Q: What does DFT-HSE06 give for Si substituting for Al in theta-Al2O3 (C2/m) (4-fold O-coordinated Al site, mean distance 1.77 Å, total magnetic moment 1 μB for q = 0 and 0 μB for q = -1) (remark: one charge is never the lowest (negative U); from an extrapolated curve; such barriers missed their lab check, and real ones can be far lower)?
A: The Marcus capture barrier (electron capture at charge 0) is 0.24 eV.

Q: What does DD-r²SCAN give for N substituting for O in rutile GeO2 (N↑ − N↓ equivalent to 1 μB at q = +4 and 0 μB at q = +3, higher-lying local minimum at q = +3) (remark: it has rearranged away from the named sites; the same atoms are lower as another defect; one charge is never the lowest (negative U); such barriers missed their lab check, and real ones can be far lower)?
A: The Marcus capture barrier (electron capture at charge +4) is 0.51 eV, the classical capture barrier from the configuration-coordinate curves (hole capture at charge +3) is 0.03 eV and the Marcus capture barrier (hole capture at charge +3) is 0.04 eV.

Task: estimate the DD-r²SCAN result for a vacancy of As next to interstitial H in zinc-blende GaAs (F-43m) (net spin 0 μB at charge 0 and 1 μB at charge -1, in a metastable form at charge 0 and -1) (remark: one charge is never the lowest (negative U); other motions may carry the capture; from an extrapolated curve; such barriers missed their lab check, and real ones can be far lower).
Answer: Marcus capture barrier (hole capture at charge -1) 0.32 eV

Q: What does HISS give for a P–C defect pair (P_C–C_i) in 4H-SiC (P63mc) (cubic-like C lattice site (k), N↑ − N↓ = 0 at charge +3 and 1 at charge +2 (moments in μB), local-minimum but not lowest-energy structure at charge +3) (remark: it has rearranged away from the named sites; the pair isn't bound at some charges; the carrier changes its orbital on the way; one vibration describes it poorly; such barriers missed their lab check, and real ones can be far lower)?
A: The Marcus capture barrier (electron capture at charge +3) is 1.32 eV, the classical capture barrier from the configuration-coordinate curves (hole capture at charge +2) is 0.08 eV and the Marcus capture barrier (hole capture at charge +2) is 0.02 eV.

Q: What does DFT-r2SCAN give for a vacant P site in cubic GaP (net spin moment: 0 μB for charge +1, 1 μB for charge 0) (remark: one charge is never the lowest (negative U); one vibration describes it poorly; the carrier changes its orbital on the way; such barriers missed their lab check, and real ones can be far lower)?
A: The Marcus capture barrier (electron capture at charge +1) is 0.12 eV, the classical capture barrier from the configuration-coordinate curves (hole capture at charge 0) is 0.73 eV and the Marcus capture barrier (hole capture at charge 0) is 0.20 eV.

Task: estimate the DFT-HSE06 result for Sb substituting for La in A-La2O3 (N↑ − N↓ equivalent to 0 μB at q = +2 and 1 μB at q = +1, higher-lying local minimum at q = +1) (remark: one charge is never the lowest (negative U); one vibration describes it poorly; such barriers missed their lab check, and real ones can be far lower).
Answer: Marcus capture barrier (electron capture at charge +2) 0.00 eV

Task: estimate the DFT-r2SCAN result for Zr on Si's site next to Zr on Si's site in alpha-quartz SiO2 (P3221) (net spin 0 μB at charge 0 and 1 μB at charge -1, in a metastable form at charge -1) (remark: the same atoms are lower as another defect; the pair isn't bound at some charges; one vibration describes it poorly; from an extrapolated curve; such barriers missed their lab check, and real ones can be far lower).
Answer: Marcus capture barrier (electron capture at charge 0) 0.27 eV

Task: estimate the DD-r²SCAN result for C substituting for O in HfO2 (Pca21) (on O bonded to 4 Hf at 2.18 Å on average, magnetization 0 μB per cell at charge +2 and 1 μB per cell at charge +1, not the lowest-energy form at charge +1) (remark: it has rearranged away from the named sites; such barriers missed their lab check, and real ones can be far lower).
Answer: Marcus capture barrier (electron capture at charge +2) 0.12 eV

Task: estimate the DD-r²SCAN result for a Sb–Si defect pair (Sb_Si–Si_i) in Si-I (net spin moment: 1 μB for charge +2, 0 μB for charge +1) (remark: it has rearranged away from the named sites; the pair isn't bound at some charges; such barriers missed their lab check, and real ones can be far lower).
Answer: Marcus capture barrier (electron capture at charge +2) 0.70 eV and Marcus capture barrier (hole capture at charge +1) 0.01 eV

Task: estimate the DFT-r2SCAN result for As substituting for Ga in monoclinic Ga2O3 (4-fold O-coordinated Ga site, mean distance 1.84 Å, total magnetic moment 0 μB for q = +2 and 1 μB for q = +1) (remark: one charge is never the lowest (negative U); the host also self-traps holes; from an extrapolated curve; such barriers missed their lab check, and real ones can be far lower).
Answer: Marcus capture barrier (hole capture at charge +1) 0.12 eV

Q: What does DFT-HSE06 give for vanadium substituting for Ti in anatase TiO2 (I41/amd) (net spin moment: 1 μB for charge +2, 0 μB for charge +1) (remark: the same atoms are lower as another defect; from an extrapolated curve; such barriers missed their lab check, and real ones can be far lower)?
A: The Marcus capture barrier (electron capture at charge +2) is 0.53 eV.

Task: estimate the HISS result for a Zn–vacancy defect pair (Zn_Al–Vac_N) in wurtzite AlN (P63mc) (net spin moment: 0 μB for charge +2, 1 μB for charge +1) (remark: such barriers missed their lab check, and real ones can be far lower).
Answer: Marcus capture barrier (electron capture at charge +2) 2.36 eV, classical capture barrier from the configuration-coordinate curves (hole capture at charge +1) 0.11 eV and Marcus capture barrier (hole capture at charge +1) 0.08 eV